First-principles data

Within DFT (r2SCAN), neutral indium on the gold site (In_Au) (next to 2 Au, 2 In and 4 Sb) in monoclinic InAu2Sb (Pm, monoclinic) (supercell of 32 atoms) is found to have a mean outward NN displacement Δr around the defect of 0.105 Å and a max. displacement of host atoms of 0.167 Å.
A neutral Ag vacancy (next to 2 Ag, 3 Hf and 6 Zn) in HfAgZn (P-62m) (27-atom cell) was studied in DFT (r2SCAN), where its mean outward NN displacement Δr around the defect equals -0.178 Å and its max. displacement of host atoms equals 0.694 Å.